First-principles data

RPBE ΔSCF on r²SCAN+rVV10 geometries run on clean Ir(111) surface, surface Ir atom (bonded to H and 9 Ir; 0.1 Å above the adsorbate-free surface's top heavy atom) beside reacted HI (split into I (on Ir) and H (on Ir)), at a coverage of 0.98/nm² (remark: its lab check passed, but had no case like this; other products may be lower) finished: Ir 4f7/2 core-level binding energy (CLBE, Fermi-level reference, aligned to one measured peak) = 60.53 eV, Ir 4f7/2 chemical shift referenced to the substrate's own Ir 4f7/2 line = -0.27 eV
r²SCAN ΔSCF on r²SCAN+rVV10 geometries run on OH-terminated α-cristobalite SiO₂(101) bearing 4.9 single Si–OH groups per square nanometer, Ir atom (in C8H12Ir; bonded to 4 C, and to 2 O of the surface) of the adsorbed product of the step O-H* + Ir(EtCp)(cod) → O-Ir(cod)* + EtCpH (cod = 1,5-cyclooctadiene), at a coverage of 0.61/nm² (remark: its lab check passed, but had no case like this; its calibration, in a metal, may not carry over; the product may have lower forms; less sure for a transition metal in a compound) finished: E_B(Ir 4f7/2) (adsorbate-free surface E_vac = 0, calibrated to one experimental line) = 66.78 eV